First-principles data

At the PBEsol+SOC level, fluorite-type PtGa2 (Fm-3m) shows a ħω_p of 7.9 eV, an rms Fermi velocity of 1.04 ×10⁶ m/s, a ħω_ln of 8.9 meV, a coupling-weighted RMS phonon energy of 13 meV, a λ⟨(ħω)²⟩ of 110 meV² and a phonon energy ħω where cumulative λ(ω) reaches λ/2 of 7.2 meV.

According to PBEsol+SOC, FeTaP (Pnma, No. 62) has a ħω_p of 1.7 eV, an rms Fermi velocity of 0.24 ×10⁶ m/s, a ħω_ln of 25 meV, a coupling-weighted RMS phonon energy of 31 meV, a λ⟨(ħω)²⟩ of 130 meV² and a phonon energy ħω where cumulative λ(ω) reaches λ/2 of 27 meV.

At the PBEsol level, GaMnGe (P4/nmm, No. 129) shows a Drude plasma frequency for carriers of each spin separately of 2.3 eV, a Fermi-level DOS for each spin direction of 0.35 per eV per atom, an EPC constant λ (each spin) of 0.75 and an electron–phonon transport coupling constant λtr for carriers of either spin of 0.86.

At the r2SCAN level, Zn2Rh4MgGe (P4/mmm, No. 123) shows a ħω_p of 5.7 eV, an rms Fermi velocity of 0.77 ×10⁶ m/s, a ħω_ln of 17 meV, a coupling-weighted RMS phonon energy of 20 meV, a λ⟨(ħω)²⟩ of 45 meV² and a phonon energy ħω where cumulative λ(ω) reaches λ/2 of 17 meV.

According to r2SCAN, PdSbSe (P2_13, No. 198) has a ħω_p of 2.9 eV, an rms Fermi velocity of 0.36 ×10⁶ m/s, an electronic density of states N(EF) for both spin directions of 0.54 per eV per atom, a λe-ph of 0.43, a transport electron-phonon coupling constant of 0.42 and a λtr-weighted median phonon energy of 15 meV.

At the r2SCAN level, Nb3Se4 (P63/m) shows a ħω_p of 1.7 eV, an rms Fermi velocity of 0.21 ×10⁶ m/s, an electronic density of states N(EF) for both spin directions of 0.58 per eV per atom, a λe-ph of 0.71, a transport electron-phonon coupling constant of 1.11 and a λtr-weighted median phonon energy of 14 meV.

At the PBEsol+SOC level, BaSr2Al2Sn2 (Immm) shows a ħω_p of 2.2 eV, an rms Fermi velocity of 0.45 ×10⁶ m/s, an electronic density of states N(EF) for both spin directions of 0.30 per eV per atom, a λe-ph of 0.25, a transport electron-phonon coupling constant of 0.27 and a λtr-weighted median phonon energy of 13 meV.

According to PBEsol+SOC, BiZrSc (P4/nmm, No. 129) has an ωp (E ∥ a) of 3.9 eV and a c-axis plasma frequency of 1.9 eV.

At the r2SCAN level, NiLuGe2 (Cmcm, No. 63) shows a ħω_p of 4.8 eV, an rms Fermi velocity of 0.64 ×10⁶ m/s, a ħω_ln of 12 meV, a coupling-weighted RMS phonon energy of 16 meV, a λ⟨(ħω)²⟩ of 120 meV² and a phonon energy ħω where cumulative λ(ω) reaches λ/2 of 12 meV.

According to PBEsol, Al8Fe4Y (I4/mmm, No. 139) has a plasma frequency of the majority-spin carriers of 2.6 eV, a majority-spin DOS at EF of 0.20 per eV per atom, an e–ph coupling parameter λ_maj of majority-spin electrons of 0.20, a spin-resolved λtr for the majority channel of 0.21, a Drude plasma energy ħω_p in the minority-spin channel of 2.1 eV and a minority-spin density of states at the Fermi level of 0.43 per eV per atom.

At the PBEsol+SOC level, Ag3Pt (Pm-3m, No. 221) shows a ħω_p of 6.7 eV, an rms Fermi velocity of 0.85 ×10⁶ m/s, an electronic density of states N(EF) for both spin directions of 0.38 per eV per atom, a λe-ph of 0.13, a transport electron-phonon coupling constant of 0.12 and a λtr-weighted median phonon energy of 13 meV.

At the PBEsol+SOC level, TiNiIrZn (I-4m2) shows a ħω_p of 4.5 eV, an rms Fermi velocity of 0.52 ×10⁶ m/s, an electronic density of states N(EF) for both spin directions of 0.38 per eV per atom, a λe-ph of 0.22, a transport electron-phonon coupling constant of 0.23 and a λtr-weighted median phonon energy of 18 meV.

At the r2SCAN level, cubic Laves phase LaAl2 (Fd-3m) shows a ħω_p of 3.8 eV, an rms Fermi velocity of 0.45 ×10⁶ m/s, an electronic density of states N(EF) for both spin directions of 0.60 per eV per atom, a λe-ph of 0.63, a transport electron-phonon coupling constant of 0.61 and a λtr-weighted median phonon energy of 12 meV.

At the r2SCAN level, α-Ta2C (P-3m1) shows an ωp (E ∥ a) of 3.7 eV and a c-axis plasma frequency of 4.1 eV.

According to r2SCAN, ErNi2Ge2 (I4/mmm) has an ωp (E ∥ a) of 4.5 eV and a c-axis plasma frequency of 5.8 eV.

According to r2SCAN, HfGe (Fm-3m, No. 225) has a ħω_p of 3.3 eV, an rms Fermi velocity of 0.62 ×10⁶ m/s, an electronic density of states N(EF) for both spin directions of 0.22 per eV per atom, a λe-ph of 0.22, a transport electron-phonon coupling constant of 0.23 and a λtr-weighted median phonon energy of 13 meV.

According to PBEsol, Fe3Zr2Ge (P6_3/mmc, No. 194) has a plasma frequency of the majority-spin carriers of 2.3 eV, a majority-spin DOS at EF of 0.25 per eV per atom, an e–ph coupling parameter λ_maj of majority-spin electrons of 0.24, a spin-resolved λtr for the majority channel of 0.24, a Drude plasma energy ħω_p in the minority-spin channel of 2.0 eV and a minority-spin density of states at the Fermi level of 0.25 per eV per atom.

According to r2SCAN, PtIn2 (Fm-3m) has a ħω_p of 8.0 eV, an rms Fermi velocity of 1.20 ×10⁶ m/s, an electronic density of states N(EF) for both spin directions of 0.37 per eV per atom, a λe-ph of 0.34, a transport electron-phonon coupling constant of 0.31 and a λtr-weighted median phonon energy of 12 meV.

At the r2SCAN level, Ga7Ni3 (Im-3m, No. 229) shows a ħω_p of 4.9 eV, an rms Fermi velocity of 0.83 ×10⁶ m/s, a ħω_ln of 13 meV, a coupling-weighted RMS phonon energy of 16 meV, a λ⟨(ħω)²⟩ of 86 meV² and a phonon energy ħω where cumulative λ(ω) reaches λ/2 of 13 meV.

At the r2SCAN level, tetragonal CuZr2 shows an ωp (E ∥ a) of 4.0 eV and a c-axis plasma frequency of 3.4 eV.

According to r2SCAN, AlTi2C (R3m, No. 160) has a ħω_p of 3.6 eV, an rms Fermi velocity of 0.49 ×10⁶ m/s, an electronic density of states N(EF) for both spin directions of 0.29 per eV per atom, a λe-ph of 0.16, a transport electron-phonon coupling constant of 0.18 and a λtr-weighted median phonon energy of 33 meV.

At the r2SCAN level, InNi2Sc2 (P4/mbm, No. 127) shows an ωp (E ∥ a) of 2.6 eV and a c-axis plasma frequency of 4.7 eV.

According to r2SCAN, GaCu2LaSi (P4/nmm, No. 129) has a ħω_p of 5.1 eV, an rms Fermi velocity of 0.65 ×10⁶ m/s, an electronic density of states N(EF) for both spin directions of 0.42 per eV per atom, a λe-ph of 0.41, a transport electron-phonon coupling constant of 0.42 and a λtr-weighted median phonon energy of 14 meV.

At the PBEsol level, Th2MnN3 (Immm, No. 71) shows a Drude plasma frequency for carriers of each spin separately of 1.3 eV, a Fermi-level DOS for each spin direction of 0.10 per eV per atom, an EPC constant λ (each spin) of 0.16 and an electron–phonon transport coupling constant λtr for carriers of either spin of 0.16.

According to r2SCAN, Sc4SeS3 (Cmmm, No. 65) has an ωp (E ∥ a) of 3.3 eV, a Drude plasma frequency along b of 3.9 eV and a c-axis plasma frequency of 4.7 eV.

At the PBEsol+SOC level, Ta4Sr3O12 (Im-3, No. 204) shows a ħω_p of 3.7 eV, an rms Fermi velocity of 0.63 ×10⁶ m/s, an electronic density of states N(EF) for both spin directions of 0.18 per eV per atom, a λe-ph of 0.21, a transport electron-phonon coupling constant of 0.24 and a λtr-weighted median phonon energy of 40 meV.

At the r2SCAN level, CuPdYSi2 (I-4m2, No. 119) shows an ωp (E ∥ a) of 5.0 eV and a c-axis plasma frequency of 6.4 eV.

At the r2SCAN level, CuIrBa2 (R3m, No. 160) shows a ħω_p of 2.1 eV, an rms Fermi velocity of 0.43 ×10⁶ m/s, an electronic density of states N(EF) for both spin directions of 0.33 per eV per atom, a λe-ph of 0.09, a transport electron-phonon coupling constant of 0.09 and a λtr-weighted median phonon energy of 8.7 meV.

According to r2SCAN, AlNbIr2 (P4/mmm, No. 123) has a ħω_p of 6.8 eV, an rms Fermi velocity of 0.79 ×10⁶ m/s, an electronic density of states N(EF) for both spin directions of 0.42 per eV per atom, a λe-ph of 0.55, a transport electron-phonon coupling constant of 0.49 and a λtr-weighted median phonon energy of 14 meV.

According to r2SCAN, B2 ruthenium monoaluminide (Pm-3m, No. 221) has a ħω_p of 8.0 eV, an rms Fermi velocity of 0.65 ×10⁶ m/s, an electronic density of states N(EF) for both spin directions of 0.77 per eV per atom, a λe-ph of 0.38, a transport electron-phonon coupling constant of 0.40 and a λtr-weighted median phonon energy of 19 meV.

At the r2SCAN level, ScNiAl2 (Cmcm) shows a ħω_p of 4.1 eV, an rms Fermi velocity of 0.50 ×10⁶ m/s, an electronic density of states N(EF) for both spin directions of 0.40 per eV per atom, a λe-ph of 0.25, a transport electron-phonon coupling constant of 0.26 and a λtr-weighted median phonon energy of 23 meV.

At the PBEsol+SOC level, Ag2IrMg2 (I4/mmm, No. 139) shows an ωp (E ∥ a) of 5.7 eV and a c-axis plasma frequency of 5.9 eV.